{"compound": "the gas-phase dissociation MoF(NH2) → Mo(NH2) + F", "method": "B2GP-PLYP-D3(BJ)//ωB97X-D3(BJ)", "remark": "not checked against measurements; a structure keeps a stray imaginary mode", "BDE at 0 K [eV]": 5.62}